DFT results

With transition-state theory on r2SCAN+rVV10, we obtain for the etch step CF3I(g) → CF3 (on 1 S) + I (on 1 Zn) (CF3I breaking its C-I bond) on bare cubic zinc-blende ZnS(110) (1.22 nm^2 surface supercell) (remark: not checked against measurements) a log10 of the rate of crossing the barrier in s⁻¹ (from the gas at 1 Torr, per free site, 25 °C) of -22.4, a log10 of the rate of crossing the barrier in s⁻¹ (from the gas at 1 Torr, per free site, 250 °C) of -12.1, a log10 of the rate of crossing the barrier in s⁻¹ (from the gas at 1 Torr, per free site, 600 °C) of -6.5, a log10 of the rate constant of crossing the barrier in s⁻¹ (from the adsorbed state, 25 °C) of -20.0, a log10 of the rate constant of crossing the barrier in s⁻¹ (from the adsorbed state, 250 °C) of -6.0 and a log10 of the rate constant of crossing the barrier in s⁻¹ (from the adsorbed state, 600 °C) of 1.4.

Calculations on the reaction O-Fe(C5H5)* + HCOOH → O-Fe(O2CH)* + CpH (co-reactant's ligand exchange; following O-H* + FeCp2 → O-Fe(C5H5)* + CpH; the grafted Fe is bonded to one O and one OH of the surface) on α-cristobalite SiO₂(101) surface with a single-silanol density of 4.9 nm⁻² (periodic surface cell, 1.63 nm²) with transition-state theory on ωB97M-V//r2SCAN+rVV10 (remark: r2SCAN+rVV10 missed its lab check on barriers) yield a log10 of the rate of crossing the barrier in s⁻¹ (from the gas at 1 Torr, per free site, 100 °C) of 4.2, a log10 of the rate of crossing the barrier in s⁻¹ (from the gas at 1 Torr, per free site, 200 °C) of 3.5, a log10 of the rate of crossing the barrier in s⁻¹ (from the gas at 1 Torr, per free site, 300 °C) of 3.0, a log10 of the rate of crossing the barrier in s⁻¹ (from the gas at 1 Torr, per free site, 400 °C) of 2.7, a log10 of the rate constant of crossing the barrier in s⁻¹ (from the adsorbed state, 100 °C) of 4.9 and a log10 of the rate constant of crossing the barrier in s⁻¹ (from the adsorbed state, 200 °C) of 6.6.

Calculations on the reaction SiH4(g) → SiH3* + H* (dissociative adsorption) at two atoms of one trimer (bare As and bare As) on clean (2×2)-reconstructed InAs(111)B surface (periodic surface cell, 1.92 nm²) with transition-state theory on ωB97M-V//r2SCAN+rVV10 (remark: r2SCAN+rVV10 missed its lab check on barriers) yield a log10 of the rate of crossing the barrier in s⁻¹ (from the gas at 1 Torr, per free site, 400 °C) of -11.7, a log10 of the rate of crossing the barrier in s⁻¹ (from the gas at 1 Torr, per free site, 550 °C) of -8.9, a log10 of the rate of crossing the barrier in s⁻¹ (from the gas at 1 Torr, per free site, 700 °C) of -7.0, a log10 of the rate constant of crossing the barrier in s⁻¹ (from the adsorbed state, 400 °C) of -5.4, a log10 of the rate constant of crossing the barrier in s⁻¹ (from the adsorbed state, 550 °C) of -2.3 and a log10 of the rate constant of crossing the barrier in s⁻¹ (from the adsorbed state, 700 °C) of -0.1.

Calculations on the reaction C2H4(g) → C2H4* (addition to dangling bonds; one C atom bonds to the bare site) at a bare C atom on otherwise H-terminated diamond (110) surface (with an H-terminated C neighbour, 1.07 nm² supercell) with transition-state theory on rev-vdW-DF2//r2SCAN+rVV10 (remark: r2SCAN+rVV10 missed its lab check on barriers) yield a log10 of the rate of crossing the barrier in s⁻¹ (from the gas at 1 Torr, per free site, 700 °C) of -0.1, a log10 of the rate of crossing the barrier in s⁻¹ (from the gas at 1 Torr, per free site, 900 °C) of 0.3 and a log10 of the rate of crossing the barrier in s⁻¹ (from the gas at 1 Torr, per free site, 1100 °C) of 0.7.